Calculated properties

transition-state theory on rev-vdW-DF2//r2SCAN+rVV10 predicts that the reaction Mo(CO)6 → Mo(CO)5* + CO on amorphous SiO2 with 4.1 Si-CH3 per nm² (1.45 nm² cell, gas at 10 Pa) (remark: this method missed its lab check on sticking probabilities; may include the release of crowding strain; one patch of a glass that a learned potential made; the slab may have a lower form) has a log10 of net reaction events per site per second at 150 °C, disregarding competing reactions of -10.6, a log10 of net reaction events per site per second at 250 °C, disregarding competing reactions of -8.4, a log10 of net reaction events per site per second at 350 °C, disregarding competing reactions of -6.9 and a log10 of net reaction events per site per second at 450 °C, disregarding competing reactions of -5.8.